Simulation summary

crystal  space group  system  functional  remark  low-frequency dielectric constant  expt.
Zn2SeSF2  P1  -  PBEsol  -  6.0  -
In2PbBr2I2  C2/m  +0.8% biaxial strain in the (100) plane  PBEsol  -  26.5  -
LaGaOS2  Pbcm  -  PBEsol  -  23.0  -
RbCsSc2Se4  P-6m2  constrained to the RbCsSc2S4 lattice  r2SCAN  -  11.7  -
Cd4STe3  I-42m  -  r2SCAN  doubtful  10.7  -
ordered Mg0.6Zn0.4O  C2/m  -  r2SCAN  -  14.2  -
NaPbIrH6  P3m1  -  PBEsol  -  24.9  -
Zn3Se2Te  Imm2  +3% (001) biaxial strain  PBEsol  doubtful  11.4  -
PNO  P32  -  r2SCAN+D4  -  7.0  -
RbPN2  I4/mcm  -  PBEsol  doubtful  6.9  -
Al4NP2As  Pmm2  -0.5% uniaxial strain along [001]  PBEsol  doubtful  12.9  -
Ca2LaNbO6  R3  +1% (0001) biaxial strain  PBEsol  -  22.8  unstrained Ca(La0.5Nb0.5)O3 (alloy, perovskite, P21/c): static permittivity = 23 (ceramic, microwave frequency)
LaAuO2  R-3m  pressurized to 4 GPa  r2SCAN  -  12.0  -
LaYV2O8  I-4  -  r2SCAN  -  17.0  -
SnPbCd2SeTe3  Pm  -  PBEsol  doubtful  21.1  -
NaLi2BiBr6  R-3  +2.25% biaxial strain in the (0001) plane  PBEsol  -  11.5  -